Computed values

crystal & space group & theory & remark & harmonic average of the effective mass of holes over crystal directions [m0] \\
\hline
VCoGe & F-43m & PBEsol & doubtful & 1.433 \\